Calculated properties

When substitutional B on the Si site paired with substitutional Sn on the Si site in α-quartz silica (charge 0, spin 1/2, about C1 symmetry, nucleus: Si with 4 O at 1.61 to 1.63 Å, 3.86 Å from the atom with the most spin) is calculated with PBEsol on HSE06 geometries, the integrated spin magnetization in the atom's Voronoi volume is 0.000 electrons.

When an O vacancy with added F near the interface of SiO2 on Si0.75Ge0.25(001) strained to Si (1.8 Å into the amorphous SiO2 from interface 1) is calculated with HSE (remark: one site in one model; its depth differs with its charge; not checked against measurements), the final-minus-initial energy of the passivation reaction, exchanging atoms with molecular F2, at EF = Ev + Eg/2 of Si0.75Ge0.25 is -3.61 eV and the passivation reaction energy (negative if exothermic) from HF, releasing 1/2 H2 (Fermi level at mid-gap of Si0.75Ge0.25) is -0.71 eV.

We ran rev-vdW-DF2 on an adatom of hydrogen on the (110)-oriented rhodium surface (1.6 H atoms/nm², most stable site) and found that its maximum host-atom displacement is 0.06 Å and its host strain energy E_strain is 0.04 eV.

We ran HSE on substitutional C on the O site in magnesium oxide and found that its shortest C–Mg bond length, q = 0 is 2.18 Å and its displacement of C from the lattice site in charge state 0 is 0.00 Å.

We ran r²SCAN+rVV10 on HfO2:(Y,Ta) in the polar Pca2₁ phase, on 6.25% and 6.25% of cation sites respectively (stress-free, one quasi-random Hf28Y2Ta2O64 cell, uniform polarization reversal with the polar and spacer layers swapping roles) (remark: another path to the same state is lower) and found that its cell volume per cation at the saddle point is 35.46 Å3 and its calculated bandgap (at the transition state) is 4.7 eV.

We ran r²SCAN + defect scattering theory on substitutional Cl on the Al site in Al3Ru2 in I4/mmm, no. 139 (the 4e Al site) (remark: not checked against measurements) and found that its orientationally averaged specific residual resistivity (dilute limit) is 29.0 μΩ cm per at.%, its a-axis residual resistivity per atomic percent in the dilute limit is 15.0 μΩ cm per at.% and its dilute-limit defect resistivity per at.% for current along c is 57.2 μΩ cm per at.%.

When C at an interstitial site paired with F at an interstitial site in silicon (charge 0, spin 1/2, about Cs symmetry, nucleus: Si with 4 Si at 2.32 to 2.36 Å, 3.29 Å from the atom with the most spin, mean of 2 alike) is calculated with HSE (remark: sensitive to the k-mesh; the isotropic part lacks core polarization), the ²⁹Si HFC Axx (principal value of smallest magnitude) is -25.3 MHz, the ²⁹Si principal hyperfine coupling constant (intermediate in magnitude) is -26.0 MHz and the ²⁹Si principal hyperfine coupling constant of largest magnitude is -39.0 MHz.

When the reaction CHC* → C2* + H* on Ir(211) is calculated with optB88-vdW//rev-vdW-DF2 (remark: not checked against measurements), the reaction energy with each species adsorbed separately is 0.26 eV.